Computed values

[LDA on PBEsol geometries] non-crystalline WC, from a melt-quench simulation (remark: some light atoms bonded to each other; a learned potential made the glass): DOS at the Fermi level = 0.38 states/(eV atom), energy above the P-6m2 crystal = 0.656 eV/atom
[HSE06 on r²SCAN geometries] amorphous indium gallium zinc oxide with an atomic ratio of In:Ga:Zn = 3:2:1, O atom (bonded to 2 In, 1 Ga and 1 Zn; to 1 In, 1 Ga and 1 Zn without the defect; 3.67 Å from the defect) at interstitial H (charge -1; as a hydroxyl; nearest metals Ga at 2.4 Å, In at 2.8 Å, In at 2.9 Å, In at 3.1 Å and Ga at 3.1 Å) (remark: such values missed their lab check; a learned potential made the glass; metals trap two of the electrons, and in HSE06 such forms are almost never as stable as charge +1; includes a lasting rearrangement of the glass): ¹⁷O C_Q = 2.59 MHz
[DFT-LDA] polar orthorhombic (Pca21) HfO2 with Ba on 3.12% of the cation sites and compensating vacancies on 1.56% of the O sites, film orientation (001), -3% biaxial strain, single quasi-random Hf31BaO63 supercell, lowest unconstrained path located for switching 32 formula units (remark: not checked against measurements; the path passes a structure below both polar states): activation barrier for ferroelectric switching = 32.5 meV per formula unit
[r²SCAN] silicon vacancy defect on the (10-10) surface (Si termination) of C40-structured NbSi2, top atoms rearranged into the most stable geometry found in the bulk-terminated surface cell (remark: not checked against measurements): effective attempt frequency ν* (Vineyard) for migration across [010] = 100 THz, absolute value of the imaginary vibrational frequency at the transition state, across [010] = 4.2 THz
[scalar-relativistic PBE0] free pair of neutral palladium and hafnium atoms, lowest potential curve found, separated-atom asymptote set to zero (remark: not checked against measurements; lacks spin-orbit coupling, which matters here): interaction energy ΔE_int at 1.8 Å = 1.091 eV, interaction energy ΔE_int at 2 Å = -1.888 eV, interaction energy ΔE_int at 2.2 Å = -2.751 eV
[HSE] wurtzite BeO, defect pair of an oxygen vacancy and an oxygen vacancy, global-minimum configuration found for each charge state (remark: not checked against measurements): charge-state +2 relaxation volume, Fermi level pinned to the valence band edge = 3.3 Å^3, relaxation volume at charge +2, Fermi level at the bottom of the conduction band = 19.3 Å^3, dE_f/dε_∥ ((001) biaxial strain, tension positive, charge state +2, E_F = E_VBM) = 13 meV/%, rate of change of the formation energy with uniaxial-stress tensile strain along [100], q = +2, Fermi energy at the valence band edge, lowest value over orientations = -2 meV/%, maximum strain derivative of the defect formation energy over orientations, uniaxial tension along [100], charge state +2, Fermi level at the VBM = 8 meV/%
[r²SCAN+rVV10] free-standing (001) slab of monoclinic (P21/c) ZrO2 with 2 cation layers, H2O adsorbed on both faces, 2 per 27 Å² on each (remark: not checked against measurements): diagonal component of the surface stress tensor along the 5.13 Å cell edge (tension positive) = 0.19 N/m, surface stress perpendicular to the 5.13 Å cell edge (tensile positive) = 1.23 N/m, magnitude of the shear component of the surface stress along the 5.13 Å axis = 0.46 N/m
[transition-state theory on ωB97M-V//r²SCAN+rVV10] NH2/NH-terminated amorphous Si3N4 (4.3 NH2/nm², 4.3 NH/nm²), (1-ethyl-1,4-cyclohexadiene)(ethylbenzene)ruthenium adsorbed, 1.16 nm² surface unit cell (remark: not checked against measurements; crowded by its periodic images; one patch of a glass that a learned potential made; the slab has a lower form): Arrhenius activation energy for molecular desorption (250 °C) = 1.02 eV, log10 of the rate constant for non-dissociative desorption in s⁻¹ at 150 °C = 5.9, log10 of the rate constant for non-dissociative desorption in s⁻¹ at 250 °C = 8.3, log10 of the rate constant for non-dissociative desorption in s⁻¹ at 350 °C = 9.9, log10 of the rate constant for non-dissociative desorption in s⁻¹ at 450 °C = 11.0
[PW6B95-D3(BJ)//ωB97X-D3(BJ)] gas-phase oxidative addition NbCp(CO)3 + Si2H6 → Nb(SiH3)2Cp(CO)3 (remark: the same calculation in ωB97M-V missed its lab check on transition metals' reaction enthalpies): ΔH_r(T = 298 K) = -120.1 kJ/mol
[scalar-relativistic r²SCAN] free pair of neutral phosphorus and argon atoms, lowest-energy spin-unrestricted solution found: ⟨S**2⟩ at r = 2.8 Å = 3.75, ⟨S**2⟩ at r = 3 Å = 3.75, ⟨S**2⟩ at r = 3.25 Å = 3.75, ⟨S**2⟩ at r = 3.5 Å = 3.75
[PBEsol ΔSCF on r²SCAN geometries] zinc-blende GaP, oxygen atom occupying a phosphorus lattice site, charge +1, atom: Ga with 1 O at 2.02 Å and 3 P at 2.36 to 2.40 Å, 2.0 Å from the defect (remark: such values missed their lab check, which had only other elements): ΔBE(Ga 2p) vs. defect-free bulk = 0.61 eV
[r²SCAN on r²SCAN+rVV10 geometries] polar o-phase (Pca21) ZrO2 (100) film with 6 layers of metal ions and vacuum on both sides, polar axis along c, 1×2 supercell, clean surfaces, 2 Gd substituting for Zr in the second cation layer, 1 O vacancy, both per 51 Å² supercell (remark: not checked against measurements; the doped film is only metastable): energy of solution of bixbyite Gd2O3 with formation of monoclinic ZrO2 = 0.559 eV per Gd, change in vacuum-level offset upon doping (face nearer the dopants minus far face) = -0.40 eV
[HSE] 4H-SiC, defect pair of interstitial carbon and hydrogen in an interstitial position, 4H structure, spin-1/2 center with net charge 0 and roughly Cs symmetry: spin population summed over all C atoms = 0.82 electrons, spin population summed over all H atoms = 0.01 electrons, spin population summed over all Si atoms = 0.17 electrons
[transition-state theory on ωB97M-V//r²SCAN+rVV10] methylated amorphous SiO2 with 2.8 × 10¹⁴ Si-CH3/cm² and 1.4 × 10¹⁴ OH/cm² (SiOCH model), reaction Hthd → thd* + H* (by O-H scission, opening one of the surface's Si-O bonds; Hthd = 2,2,6,6-tetramethyl-3,5-heptanedione (enol)), 1.45 nm² supercell, gas pressure 10 Pa (remark: r2SCAN+rVV10 missed its lab check on sticking probabilities; one patch of a glass that a learned potential made; the product can fall back, so it assumes a further step that takes 1 s; the slab may have a lower form; with estimated vibrations): log10(net TOF / s⁻¹) at 150 °C, without competing reactions = -13.3, log10(net TOF / s⁻¹) at 250 °C, without competing reactions = -13.8, log10(net TOF / s⁻¹) at 350 °C, without competing reactions = -14.2, log10(net TOF / s⁻¹) at 450 °C, without competing reactions = -14.4
[CCSD(T)//ωB97X-D3(BJ)] Cl atom loss from gaseous BHCl2 to form BHCl (remark: not checked against measurements): D_0 = 5.18 eV
[HSE06 on r²SCAN+rVV10 geometries] layered hexagonal polymorph of Al0.75Sc0.25N (kept unbuckled) with beryllium on 12.5% of the metal sites and 4.17% of the nitrogen sites vacant for charge balance, fully relaxed Al30Sc12Be6N46 supercell, one special quasi-random structure (remark: not checked against measurements): valence-band maximum relative to that of the wurtzite phase, aligned at the anions = 0.92 eV, CBM relative to wurtzite CBM (aligned at the anions) = 0.15 eV
[HSE06 on r²SCAN geometries] amorphous In-Ga oxide (In:Ga = 3:1), In atom (bonded to 6 O; 2.66 Å from the defect) at an O vacancy holding two H (charge +2; as one H on metal and a hydroxyl; the missing O was bonded to 1 In and 2 Ga; nearest metals In at 1.8 Å, Ga at 1.8 Å, Ga at 2.7 Å, Ga at 2.9 Å and Ga at 3.5 Å) (remark: such values missed their lab check, which had only other elements; a learned potential made the glass): C_Q (e²qQ/h) of ¹¹⁵In = 146 MHz
[r²SCAN+rVV10//rev-vdW-DF2] reaction Ru(dmbd)(CO)* → Ru(CO)* + dmbd* on Al-terminated RuAl(100), dmbd: 2,3-dimethylbutadiene (remark: this method puts whole depositions too far uphill): energy of reaction with all species adsorbed separately = 1.35 eV
[DFT-LDA] parallel bilayer of SnS2 on GaSe midway between AbbA BcA and AbbA CaB stacking, stacking written from the bottom layer up, anion sites capitalized, lattice mismatch fully accommodated by strain (remark: not checked against measurements): energy measured from the AbbA BcA stacking sequence = 22.08 meV per unit cell, perpendicular distance between facing atomic planes of neighbouring layers = 3.087 Å, electrostatic potential difference (vacuum above minus vacuum below) = -101.5 mV
[r²SCAN molecular dynamics] hexagonal AlN in P6_3mc, No. 186, primary knock-on nitrogen atom, WZ, PKA coordinated by 4 Al, 192 atoms, 0 K, [0.19 0.81 -1 0.17] recoil, 14° to a PKA→bonded neighbor vector, impact parameter b = 0.4 Å for Al 1.8 Å downrange, single run, E_PKA = 61.6 eV: potential energy relative to the perfect crystal at 26.04 fs = 33.11 eV, potential energy relative to the perfect crystal at 38.42 fs = 35.43 eV, potential energy relative to the perfect crystal at 58.45 fs = 42.95 eV, potential energy relative to the perfect crystal at 88.06 fs = 42.33 eV, potential energy relative to the perfect crystal at 130.55 fs = 31.46 eV, potential energy relative to the perfect crystal at 195.73 fs = 28.84 eV
[RPBE//r²SCAN+rVV10] bare Co(0001), reaction Hf(NO3)4 → HfN4O12* (with its ring open), 0.84 nm² cell (remark: r2SCAN+rVV10 missed its lab check on barriers; a lower path may exist): E_TS relative to the separated reactants = 0.23 eV
[rev-vdW-DF2] free-standing 1T-ZrS2 monolayer with Nb at the Zr site (remark: a lower bound, as the guest's own compounds aren't counted; not checked against measurements): formation energy of the neutral defect, Zr-rich, relative to body-centred cubic Nb = 2.22 eV, formation energy of the neutral defect, S-rich, relative to body-centred cubic Nb = -2.48 eV
[r²SCAN] amorphous InGaZnO4 of low density (5.24 g/cm³), O atom (of a hydroxyl; neighbours Ga at 1.85 Å (which has 4 O), In at 2.15 Å (3 O); H at 0.998 Å; 1.0 Å from the defect) at interstitial H (charge -1; as a hydroxyl; nearest metals Ga at 2.5 Å, Zn at 2.5 Å, In at 2.7 Å, Zn at 3.0 Å and In at 3.1 Å) (remark: not checked against measurements; a learned potential made the glass; it may ionize in a larger cell; metals trap two of the electrons, and in HSE06 such forms are almost never as stable as charge +1; includes a lasting rearrangement of the glass; without the cell's charged background, about 0.2 eV higher per unit of positive charge; with the core hole its sign may differ): initial-state contribution to the O 1s binding energy shift from the average over O atoms in the defect-free film = 0.05 eV, initial-state chemical shift of the O 1s XPS binding energy from the same atom's defect-free value = 0.29 eV
[optB88-vdW//rev-vdW-DF2] scission of surface-bound MoO2(CH3)I into surface-bound MoO2I and CH3 on Mo(110) (remark: this method puts whole depositions too far uphill; a bond is so stretched that an adsorbate may be little more than its pieces): energy of reaction with all species adsorbed separately = -0.58 eV